compound & symmetry & theory & calculated band gap [eV] \\
\hline
AlCoSi & P4/nmm, no. 129 & DFT (PBEsol) & 0.0 \\